Calculated properties

monoclinic (P21/c) ZrO2 with La on 3.12% of the cation sites, Al on 3.12% of the cation sites and compensating vacancies on 1.56% of the O sites, stress-free, one quasi-random Zr30LaAlO63 cell
functional: r2SCAN+rVV10
remark: not checked against measurements
relative energy with respect to the ferroelectric Pca2_1 phase: -18.1 meV per formula unit

Dy-doped, O-deficient tetragonal Hf0.5Zr0.5O2 (P42/nmc) with Dy on 18.8% of cation sites and compensating vacancies on 4.69% of O sites, stress-free, Hf13Zr13Dy6O61 SQS supercell, one configuration
functional: HSE06 on r2SCAN+rVV10 geometries
remark: the same calculation in r2SCAN+rVV10 missed its lab check; the polar phase is strongly distorted; a more distorted form of the stress-free polar phase is lower; the tetragonal cell is distorted, and is tetragonal only on average; nearer to cubic than to tetragonal
relative energy with respect to the ferroelectric Pca2_1 phase: -69.9 meV per formula unit

Y-doped monoclinic ZrO2 (P21/c) with Y on 12.5% of cation sites and charge-compensating vacancies on 3.12% of O sites, stress-free, Zr28Y4O62 SQS supercell, one configuration
functional: r2SCAN+rVV10
remark: not checked against measurements; a more distorted form of the stress-free polar phase is lower
relative energy with respect to the ferroelectric Pca2_1 phase: -29.4 meV per formula unit

tetragonal (P42/nmc) Hf0.25Zr0.75O2 with Ge on 6.25% of the cation sites, stress-free, one quasi-random Zr23Hf7Ge2O64 cell
functional: DFT (LDA)
remark: the same calculation in r2SCAN+rVV10 missed its lab check
relative energy with respect to the ferroelectric Pca2_1 phase: -19.7 meV per formula unit

Pb-doped, O-deficient tetragonal HfO2 (P42/nmc) with Pb on 3.12% of cation sites and compensating vacancies on 1.56% of O sites, stress-free, Hf31PbO63 SQS supercell, one configuration
functional: DFT-PBEsol
remark: the same calculation in r2SCAN+rVV10 missed its lab check; the tetragonal cell is distorted, and is tetragonal only on average
relative energy with respect to the ferroelectric Pca2_1 phase: 52.7 meV per formula unit

tetragonal (P42/nmc) ZrO2 with Si on 6.25% of the cation sites, the dopants occupying adjacent cation planes in turn, normal to the c axis of the polar phase, relaxed lattice, Zr30Si2O64 simulation cell
functional: DFT-r2SCAN
remark: the same calculation in r2SCAN+rVV10 missed its lab check
relative energy with respect to the ferroelectric Pca2_1 phase: -57.9 meV per formula unit

Co-doped monoclinic HfO2 (P21/c) with Co on 3.12% of cation sites and charge-compensating vacancies on 1.56% of O sites, stress-free, Hf31CoO63 SQS supercell, one configuration
functional: DFT (LDA)
remark: not checked against measurements
relative energy with respect to the ferroelectric Pca2_1 phase: -51.7 meV per formula unit

non-polar orthorhombic (Pbcn) HfO2 with uncompensated vacancies on 3.12% of the O sites, stress-free, Hf32O62 cell
functional: DFT (LDA)
remark: not checked against measurements
relative energy with respect to the ferroelectric Pca2_1 phase: 146.9 meV per formula unit

yttrium-doped HfO2, antipolar orthorhombic phase (Pbca), 18.8% of cation sites doped, 4.69% of oxygen sites vacant as compensation, stress-free, Hf26Y6O61 SQS supercell, one configuration
functional: DFT-r2SCAN
remark: not checked against measurements; the polar phase is strongly distorted; a more distorted form of the stress-free antipolar phase is lower
relative energy with respect to the ferroelectric Pca2_1 phase: 2.3 meV per formula unit

antipolar orthorhombic (Pbca) Hf0.25Zr0.75O2 doped with 3.12 cat.% Ce, stress-free, Zr24Hf7CeO64 SQS supercell, one configuration
functional: HSE06 on r2SCAN+rVV10 geometries
remark: not checked against measurements
relative energy with respect to the ferroelectric Pca2_1 phase: -7.5 meV per formula unit

non-polar orthorhombic HfO2 (space group Pbcn) co-doped with 6.25 cat.% La and 3.12 cat.% W, stress-free, Hf29La2WO64 SQS supercell, one configuration
functional: HSE06 on r2SCAN+rVV10 geometries
remark: not checked against measurements
relative energy with respect to the ferroelectric Pca2_1 phase: -3.9 meV per formula unit

non-polar orthorhombic (Pbcn) HfO2 with Sn on 3.12% of the cation sites, stress-free, one quasi-random Hf31SnO64 cell
functional: DFT-r2SCAN
remark: not checked against measurements
relative energy with respect to the ferroelectric Pca2_1 phase: 9.1 meV per formula unit